Within r²SCAN, the 193Ir Mössbauer spectrum of La2NiIrB2N2 (P-4m2) is found to have an Ir quadrupole splitting of 5.54 mm/s, a principal component of the electric field gradient at the iridium site of 35.9 ×10²¹ V/m² and a η of the EFG at Ir of 0.00.
Within r2SCAN with spin–orbit coupling, Pb9TiO11 (P4) is found to have an intrinsic Seebeck coefficient at 900 K of -829 uV/K.
Mn on Y's site in Gd2S3-type Y2O3 (site 4c at 0.26 0.25 0.95) was studied in r2SCAN with HSE06 band edges (remark: further charges may be stable), where its ZPL position for electron capture by a center of charge +1 equals 2.31 eV.
Within HSE06 with spin–orbit coupling, negative charge carriers (e⁻) in LaCuOSe (P4/nmm) is found to have a maximum power factor per unit relaxation time (PF/τ) at 300 K of 6.9 ×10¹⁰ W/(m K² s), a maximum power factor per unit relaxation time (PF/τ) at 600 K of 32 ×10¹⁰ W/(m K² s) and a maximum power factor per unit relaxation time (PF/τ) at 900 K of 66 ×10¹⁰ W/(m K² s).
Within HSE06 with spin–orbit coupling, p-type transport in LaMgB3O7 (Cmme) is found to have a S at carrier concentration 1e+18 cm⁻³ and T = 300 K of 726 uV/K, a S at carrier concentration 1e+19 cm⁻³ and T = 300 K of 528 uV/K, a S at carrier concentration 1e+20 cm⁻³ and T = 300 K of 333 uV/K and a S at carrier concentration 1e+21 cm⁻³ and T = 300 K of 158 uV/K.
Ba2CoSbO6 (C2/m) was studied in r2SCAN+U, where its calculated bandgap energy equals 1.36 eV.
moganite-type AlPO4 (evaluated at temperature T = 600 K) was studied in r²SCAN, where its lattice contribution to the thermal conductivity parallel to a equals 3.7 W m-1 K-1, its lattice thermal conductivity along the b axis equals 1.8 W m-1 K-1 and its phonon thermal conductivity parallel to c equals 3.1 W m-1 K-1.
Sr2Ca2Zn (I4/mmm) was studied in r²SCAN, where its magnitude of the Ca quadrupole coupling constant equals 0.696 MHz, its Ca NQR frequency ν_NQR (highest line) equals 0.149 MHz, its principal component of the electric field gradient at the zinc site equals 0.91 ×10²¹ V/m², its η of the EFG at Zn equals 0.22, its magnitude of the Zn quadrupole coupling constant equals 2.67 MHz and its Zn NQR frequency ν_NQR (highest line) equals 0.795 MHz.
KHg2AuCl8 (P-1) was studied in r2SCAN+rVV10, where its principal component of the electric field gradient at the mercury site equals -56.5 ×10²¹ V/m² and its η of the EFG at Hg equals 0.12.
K2Te2O5 (P21/c) was studied in r²SCAN, where its electron effective mass including polaronic renormalisation equals 5.3 m_e.
Within r2SCAN with spin–orbit coupling, K2CrAs2 (Ibam) is found to have an anisotropy constant K of 0.029 MJ/m³ and a magnetocrystalline energy of 0.027 meV per magnetic atom.
Within r2SCAN with spin–orbit coupling, Ni5Rh2 (C2/c) is found to have an anisotropy constant K of 0.28 MJ/m³, a magnetocrystalline energy of 0.020 meV per magnetic atom, an anisotropy field of 0.80 T, a κ (magnetic hardness) of 0.68 and a BH_max limit of 152 kJ/m³.